Simulation summary

[r2SCAN-D4/SMD//B3LYP-D4] B–N bond cleavage in B(OH)2-NHSiH3 (a cluster model of SiBN) by H3PO4 in aqueous solution, 3 additional explicit water molecules, 1 M etchant, associative mechanism (remark: this method missed its lab check): Gibbs free energy of activation ΔG‡ at 25 °C for the greatest climb from the reactants or any previously reached minimum = 47.0 kJ/mol, log10 of the reaction rate per bond in 1/s from the Eyring equation at 25 °C with 1 M etchant = 4.6
[LC-ωPBE-D3(BJ)/SMD//B3LYP-D4] breaking of the Si-N bond by OH⁻(aq) in SiN_x modeled as the cluster Si(NHSiH3)(NH2)2-NH2, 3 additional explicit water molecules, 1 M etchant, associative mechanism (remark: this method missed its lab check; ωB97M-V's Si-N barriers are far below those from measured etch rates): Gibbs free energy of activation ΔG‡ at 25 °C for the greatest climb from the reactants or any previously reached minimum = 66.5 kJ/mol, log10 of the reaction rate per bond in 1/s from the Eyring equation at 25 °C with 1 M etchant = 1.1
[ωB97M-V/SMD//B3LYP-D4] Si-O bond-breaking step in wet etching of SiO2 (modeled by the Si(OSiH3)2(OH)-OSiH3 cluster) by liquid water, associative pathway in pure water, 3 extra explicit H2O (remark: this method missed its lab check): Gibbs free energy of activation ΔG‡ at 25 °C for the greatest climb from the reactants or any previously reached minimum = 82.1 kJ/mol, per-bond log10 TST rate (rate in s⁻¹) in water alone at T = 25 °C = -1.6
[r2SCAN-D4/SMD//B3LYP-D4] aqueous reaction of HF with Si(NH2)2F–NH2 (a molecular model of silicon nitride) to cleave the Si–N linkage, 3 additional explicit water molecules, 1 M etchant, associative mechanism (remark: this method missed its lab check; ωB97M-V's Si-N barriers are far below those from measured etch rates): Gibbs free energy of activation ΔG‡ at 25 °C for the greatest climb from the reactants or any previously reached minimum = 28.7 kJ/mol, log10 of the reaction rate per bond in 1/s from the Eyring equation at 25 °C with 1 M etchant = 7.8